When gaseous Hf(OMe)4(PH3) (name: tetramethoxo(phosphine)hafnium) is calculated with ωB97M-V without VV10//ωB97X-D3(BJ), the dipole moment is 1.90 D. When gaseous Nb((CH3)3CN)(N(CH3)2)3 is calculated with ωB97X-D3(BJ), the dipole moment is 0.88 D. When an isolated pair of neutral Ar and Tl atoms (lowest electronic state found, positive if the Tl end is positive) is calculated with scalar-relativistic r2SCAN, the dipole moment (1.3 Å apart) is -3.82 D, the dipole moment (1.4 Å apart) is -4.24 D, the dipole moment (1.5 Å apart) is -4.45 D, the dipole moment (1.6 Å apart) is -4.47 D, the dipole moment (1.8 Å apart) is -4.10 D and the dipole moment (2 Å apart) is -3.45 D. When gaseous Cu(acac)(PF3) (name: (acetylacetonato)(trifluorophosphine)copper) is calculated with ωB97M-V without VV10//ωB97X-D3(BJ), the dipole moment is 0.97 D. When gaseous AlCl2(NCO) (name: dichloro(isocyanato)aluminium) is calculated with ωB97M-V without VV10//ωB97X-D3(BJ), the dipole moment is 0.84 D. We ran ωB97X-D3(BJ) on gaseous RuH(OSi(NH2)3)(chd)(CO)2 (chd: 1,3-cyclohexadiene) and found that its dipole moment is 3.56 D. We ran PBE0-D3(BJ) on gaseous GaMeF2 and found that its dipole moment is 3.67 D, its HOMO energy is -9.67 eV, its theoretical HOMO-LUMO gap is 8.56 eV, its zero-point energy is 105.4 kJ/mol, its standard entropy at 298 K is 327 J/(mol K) and its harmonic wavenumber of the strongest infrared band is 696 cm-1. When gaseous Nb(CH3O)F4 is calculated with ωB97X-D3(BJ), the dipole moment is 3.66 D. We ran ωB97M-V without VV10//ωB97X-D3(BJ) on gaseous GeMeI3 (name: triiodo(methyl)germane) and found that its dipole moment is 1.85 D. When gaseous HfCpH (name: (cyclopentadienyl)hydridohafnium) is calculated with ωB97M-V without VV10//ωB97X-D3(BJ) (remark: a ground state's spin is unsure; spin-contaminated; a structure keeps a stray imaginary mode), the dipole moment is 2.55 D. We ran PBE0-D3(BJ) on gaseous Si(NMe2)3(NSi2H6) (NSi2H6: disilylamido) and found that its dipole moment is 1.84 D, its HOMO energy is -6.15 eV, its theoretical HOMO-LUMO gap is 5.85 eV, its zero-point energy is 806.9 kJ/mol, its standard entropy at 298 K is 605 J/(mol K) and its harmonic wavenumber of the strongest infrared band is 972 cm-1. We ran ωB97M-V without VV10//ωB97X-D3(BJ) on gaseous W(CO)(NO) (name: carbonyl(nitrosyl)tungsten) and found that its dipole moment is 5.64 D. We ran scalar-relativistic r2SCAN on a two-atom system of uncharged F and Re in free space (lowest-energy state found, μ > 0 for Re(δ+) polarity) and found that its dipole moment (0.5 Å apart) is -1.83 D, its dipole moment (0.6 Å apart) is -2.71 D, its dipole moment (0.7 Å apart) is -4.65 D, its dipole moment (0.8 Å apart) is -4.72 D, its dipole moment (0.9 Å apart) is -4.20 D and its dipole moment (1 Å apart) is -3.38 D. We ran scalar-relativistic r2SCAN on a two-atom system of uncharged Na and Ti in free space (lowest-energy state found, μ > 0 for Ti(δ+) polarity) and found that its dipole moment (0.4 Å apart) is 2.20 D, its dipole moment (0.45 Å apart) is 0.31 D, its dipole moment (0.5 Å apart) is 0.45 D, its dipole moment (0.6 Å apart) is 1.11 D, its dipole moment (0.7 Å apart) is 2.41 D and its dipole moment (0.8 Å apart) is 1.66 D. We ran ωB97M-V without VV10//ωB97X-D3(BJ) on gaseous Al(nBu)Cl2 (name: butyldichloroaluminium) and found that its dipole moment is 3.04 D. When gaseous Si(SiH3)2 (name: bis(silyl)silicon) is calculated with ωB97M-V without VV10//ωB97X-D3(BJ), the dipole moment is 0.33 D. We ran PBE0-D3(BJ) on gaseous Sn(dmap)2 (dmap: 1-dimethylamino-2-propoxo) and found that its dipole moment is 0.10 D, its HOMO energy is -5.57 eV, its theoretical HOMO-LUMO gap is 5.37 eV, its zero-point energy is 905.4 kJ/mol, its standard entropy at 298 K is 575 J/(mol K) and its harmonic wavenumber of the strongest infrared band is 3001 cm-1. We ran ωB97X-D3(BJ) on gaseous ZnCl2 and found that its dipole moment is 0.03 D. We ran ωB97M-V without VV10//ωB97X-D3(BJ) on gaseous AsH3 (name: arsine) and found that its dipole moment is 0.17 D. When gaseous NiCp2 is calculated with PBE0-D3(BJ), the dipole moment is 0.00 D, the HOMO energy is -5.26 eV, the theoretical HOMO-LUMO gap is 4.28 eV, the zero-point energy is 439.7 kJ/mol, the standard entropy at 298 K is 398 J/(mol K) and the harmonic wavenumber of the strongest infrared band is 796 cm-1. When an isolated pair of neutral Tc and Pb atoms (lowest electronic state found, positive if the Pb end is positive) is calculated with scalar-relativistic r2SCAN, the dipole moment (0.4 Å apart) is 0.50 D, the dipole moment (0.45 Å apart) is -3.14 D, the dipole moment (0.5 Å apart) is -6.10 D, the dipole moment (0.6 Å apart) is -0.77 D, the dipole moment (0.7 Å apart) is -0.86 D and the dipole moment (0.8 Å apart) is -0.69 D. We ran PBE0-D3(BJ) on gaseous P(tBu)3 and found that its dipole moment is 1.17 D, its HOMO energy is -5.85 eV, its theoretical HOMO-LUMO gap is 5.64 eV, its zero-point energy is 969.5 kJ/mol, its standard entropy at 298 K is 523 J/(mol K) and its harmonic wavenumber of the strongest infrared band is 3039 cm-1. When gaseous SnCl3(NEt2) is calculated with PBE0-D3(BJ), the dipole moment is 3.51 D, the HOMO energy is -7.08 eV, the theoretical HOMO-LUMO gap is 4.87 eV, the zero-point energy is 374.1 kJ/mol, the standard entropy at 298 K is 495 J/(mol K) and the harmonic wavenumber of the strongest infrared band is 382 cm-1. We ran ωB97M-V without VV10//ωB97X-D3(BJ) on gaseous MnCl (name: manganese monochloride) and found that its dipole moment is 2.87 D.